Q: What does LAK give for CaCdC₂N₄ (space group R-3m) (m/n superlattice, m = 1, n = 1)?
A: The hole conductivity effective mass (directional harmonic mean) is 0.925 m_0.

Task: estimate the DD-RSH-CAM result for CsRbCdBe₂O₄ (space group Cm).
Answer: calculated min. direct gap 5.645 eV